Calculated properties

AM05 predicts that CaMgH₄ in No. 109 (remark: doubtful: it includes the strain energy of another functional's geometry) has a mixing energy relative to MgH₂ and CaH₂ in the P42/mnm structure of 15.94 meV/atom.